DFT results

When a (11-20) slab of Zr₂C (space group R-3m) (d_slab = 6.6 Å) is calculated with DFT-HSE06, the E_vac − EF is 3.04 eV.
When the (10-11) surface of LaZn2As2 (space group P-3m1) (9.7 Å film) is calculated with r2SCAN+rVV10, the E_vac − EF is 3.31 eV.
We ran SG4 on a (100) slab of BaRhPtIn₂ (space group P4/nmm) (d_slab = 9.3 Å) and found that its E_vac − EF is 3.41 eV.
When the (110) surface of Sr2Ca2Mg (space group I4/mmm) (5.9 Å film) is calculated with optB88-vdW, the E_vac − EF is 2.52 eV.
When a (111) slab of Cu₃Si (space group Pm-3m) (d_slab = 10.4 Å) is calculated with DFT (LDA), the E_vac − EF is 5.10 eV.
When a (10-10) film of Sc₃As₂S (t_film ≈ 10 Å, surface ∥ parent {211}_cubic, outermost Sc → In) is calculated with DFT-PBEsol, the E_vac − EF is 4.66 eV.
We ran r2SCAN+rVV10 on a (110) slab of Ti₂Nb₂CN₃ (space group P4mm) (d_slab = 10.8 Å) and found that its E_vac − EF is 3.21 eV.
We ran DFT-PBEsol on a (010) slab of Ti₃Ir (space group Immm) (d_slab = 8.8 Å) and found that its E_vac − EF is 4.42 eV.
When a (11-20) film of TiAuAl (≈9-Å-thick layer) is calculated with DFT-r2SCAN, the E_vac − EF is 4.66 eV.
When a (100) slab of Hf₂Ti₂BiSb (space group I4mm) (d_slab = 5.9 Å) is calculated with r2SCAN+SOC (remark: doubtful: the cells may differ in a second way, such as a distortion that only some of them made, so their differences needn't come from the stated change), the E_vac − EF is 3.89 eV.
When a (110) film of HfPd2Sn (about 9 Å thick, with Zr for the outermost Hf) is calculated with DFT-r2SCAN, the E_vac − EF is 4.08 eV.
We ran DFT-PBEsol on the (100) surface of YbAg2Si2 (space group I4/mmm) (4.1 Å film) and found that its E_vac − EF is 4.07 eV.
When a (110) film of ordered Ta₁.₅Nb₀.₅Mn (approx. thickness: 9 Å, orientation: {110} (parent cubic basis)) is calculated with vdW-DF3-opt1, the E_vac − EF is 4.68 eV.
We ran DFT-PBEsol on the (100) surface of MgTiIrPt (space group I-4m2) (8.3 Å film) and found that its E_vac − EF is 4.47 eV.
When a (010) slab of Rb₂WF₄Cl₂ (space group C2/m) (d_slab = 9.2 Å) is calculated with DFT-r2SCAN, the E_vac − EF is 2.80 eV.
When a (100) slab of Cu₂NiAsS₄ (space group I-42m) (d_slab = 10.4 Å) is calculated with DFT-PBEsol, the E_vac − EF is 5.12 eV.
We ran DFT-r2SCAN on a (110) film of TaPt₅ (t_film ≈ 14 Å, surface ∥ parent {311}_cubic, outermost Pt → Ni) and found that its E_vac − EF is 4.86 eV.
When a (100) slab of CaRh₂GaGe (space group P4/nmm) (d_slab = 8.3 Å) is calculated with DFT-PBEsol, the E_vac − EF is 4.03 eV.
When a N substitutional on O in a sheet of CrOCl (N doping level: 25%) is calculated with DFT-r2SCAN (remark: doubtful), the E_vac − EF is 6.67 eV.
When a Cl substitutional on Se (site 3 of 3) in a sheet of ordered InSe₀.₇₅S₀.₂₅ (site fraction 1/12) is calculated with DFT (LDA) (remark: doubtful), the E_vac − EF is 4.32 eV.
We ran WC on the (110) surface of MnRu5Ga4 (space group P4/mmm) (8.4 Å film) and found that its E_vac − EF is 4.62 eV.
We ran mTASK on the (110) surface of TiPtCuAl (space group F-43m) (6.5 Å film) and found that its E_vac − EF is 4.01 eV.
We ran DFT-PBEsol on a (110) slab of Y₃Pd₂Al (space group P4/mmm) (d_slab = 9.8 Å) and found that its E_vac − EF is 3.33 eV.
We ran DFT-PBEsol on a (001) slab of Nb₃Ru (space group Cmcm) (d_slab = 6.8 Å) and found that its E_vac − EF is 4.52 eV.
When a (100) slab of Pd₈Cu₂In (space group C2/m) (d_slab = 6.6 Å) is calculated with DFT-PBEsol, the E_vac − EF is 4.92 eV.
We ran DFT-r2SCAN on a (110) slab of VPt₄ (space group I4/m) (d_slab = 13.0 Å) and found that its E_vac − EF is 5.03 eV.
We ran DFT-HSE06 on a (11-20) slab of ordered Hf₀.₅Ti₀.₅N (space group R-3m) (d_slab = 7.7 Å) and found that its E_vac − EF is 2.76 eV.
We ran DFT (LDA) on a (001) slab of Ti₃MoC₃ (space group Cmcm) (d_slab = 8.6 Å) and found that its E_vac − EF is 4.56 eV.
When the (11-20) surface of NiAl5 (space group P-3m1) (8.4 Å film) is calculated with DFT-PBEsol, the E_vac − EF is 4.04 eV.
When a (001) slab of MgNb₂S₄ (space group Pnnm) (d_slab = 8.4 Å) is calculated with DFT-PBEsol, the E_vac − EF is 4.16 eV.
When the (110) surface of Co4Ga3Ge (space group P4/mmm) (8.0 Å film) is calculated with HSE12 (remark: doubtful), the E_vac − EF is 4.17 eV.
When a (101) slab of Mg₅LaAg₄ (space group P4/mmm) (d_slab = 9.7 Å) is calculated with DFT (LDA), the E_vac − EF is 3.81 eV.